Computed values

Compound  System  Theory  Remark  BE(Zr 3d5/2) relative to E$_{vac}$ of the surface prior to adsorption (single-line experimental calibration) [eV]
pristine monoclinic ZrO$_2$($\bar{1}$11)  surface Zr atom (bonded to 6 O, and to N of the adsorbate; 0.9 Å below the adsorbate-free surface's top heavy atom; one of 2 alike) beside intact adsorbed Hf(NMe2)4, surface concentration Γ = 0.75 nm⁻²  PBEsol ΔSCF on r2SCAN+rVV10 geometries  its lab check passed, but had no case like this; its calibration, in a metal, may not carry over; less sure for a transition metal in a compound  186.14